| formula | symmetry | method | result |
|---|---|---|---|
| Ag₃Au₂Ca₂ | C2/m, monoclinic | r²SCAN | DOS at EF with SOC 0.33 per eV per atom |
| YPtAu2 | I4/mmm | r²SCAN | DOS at EF with SOC 0.37 per eV per atom |
| Ga₄IrLa₂Zn₃ | P4̄m2, tetragonal | r²SCAN | DOS at EF with SOC 0.45 per eV per atom |
| IrSe₂Ti₆ | P6̄2m, hexagonal | r²SCAN | DOS at EF with SOC 0.56 per eV per atom |
| Y2Au4ZnIn | P4/mmm | r²SCAN | DOS at EF with SOC 0.41 per eV per atom |
| TiRhPdPt | Pmmm | r²SCAN | DOS at EF with SOC 0.80 per eV per atom |
| AgBr₅HgK | C2/c, monoclinic | r²SCAN+rVV10 | DOS at EF with SOC 0.23 per eV per atom |
| ScAm6O12 | R-3 | r²SCAN | DOS at EF with SOC 0.64 per eV per atom |
| Bi₄Pd₁₅V | P4/mmm, tetragonal | r²SCAN | DOS at EF with SOC 0.70 per eV per atom |
| PtCu8 | I4/mmm | r²SCAN | DOS at EF with SOC 0.29 per eV per atom; cohesive energy including spin-orbit coupling 4.10 eV atom⁻¹ |
| AuPd₄Te | Cmmm, orthorhombic | r²SCAN | DOS at EF with SOC 0.45 per eV per atom |
| epsilon-Cu₃Sb | Pmmn, orthorhombic | r²SCAN | DOS at EF with SOC 0.26 per eV per atom |
| Ca3AuGa3Ge2 | P-62m | r²SCAN | DOS at EF with SOC 0.17 per eV per atom |
| CoGaIrZn | F4̄3m, cubic | r²SCAN | DOS at EF with SOC 0.23 per eV per atom |
| Ca₃N₆Pa₂Zr | C2/m, monoclinic | r²SCAN | DOS at EF with SOC 0.49 per eV per atom |
| Ag3Sn4 | C2/m | r²SCAN | DOS at EF with SOC 0.40 per eV per atom |
| Y5BiSb4 | Immm | r²SCAN+rVV10 | DOS at EF with SOC 0.13 per eV per atom |
| Al₃Hf₂V | R3̄m, rhombohedral | r²SCAN | DOS at EF with SOC 0.28 per eV per atom; cohesive energy including spin-orbit coupling 5.06 eV atom⁻¹ |
| TiTaMoIr | F-43m | r²SCAN | DOS at EF with SOC 0.23 per eV per atom |
| Ga₄Mg₃Pt₂ | C2/m, monoclinic | r²SCAN | DOS at EF with SOC 0.26 per eV per atom |
| FeNiPtV | I4̄m2, tetragonal | r²SCAN | DOS at EF with SOC 0.78 per eV per atom; cohesive energy including spin-orbit coupling 5.06 eV atom⁻¹ |
| Ta₂Te₆V | C2/m, monoclinic | r²SCAN+rVV10 | DOS at EF with SOC 0.27 per eV per atom |
| In₃MgPt₄ | I4/mmm, tetragonal | r²SCAN | DOS at EF with SOC 0.28 per eV per atom |
| Hf₂MgNb | P4/mmm, tetragonal | r²SCAN | DOS at EF with SOC 1.07 per eV per atom; cohesive energy including spin-orbit coupling 4.94 eV atom⁻¹ |
| LaYAu2Si2 | P-3m1 | r²SCAN | DOS at EF with SOC 0.38 per eV per atom |
| Ti4Ta2Nb5 | P-1 | r²SCAN | DOS at EF with SOC 1.47 per eV per atom; cohesive energy including spin-orbit coupling 5.91 eV atom⁻¹ |
| Ga₂PtZr₅ | I4/mcm, tetragonal | r²SCAN | DOS at EF with SOC 0.95 per eV per atom |
| Ag₂Au₃Mg₂ | C2/m, monoclinic | r²SCAN | DOS at EF with SOC 0.25 per eV per atom |
| Cu₂Pt₅Ta | I4/mmm, tetragonal | r²SCAN | DOS at EF with SOC 0.36 per eV per atom; cohesive energy including spin-orbit coupling 5.60 eV atom⁻¹ |
| InPdPt₂ | P4/mmm, tetragonal | r²SCAN | DOS at EF with SOC 0.78 per eV per atom |
| Y2ScIr2 | C2/m | r²SCAN | DOS at EF with SOC 0.52 per eV per atom; cohesive energy including spin-orbit coupling 5.83 eV atom⁻¹ |
| HfPd₅Sn | P4/mmm, tetragonal | r²SCAN | DOS at EF with SOC 0.20 per eV per atom |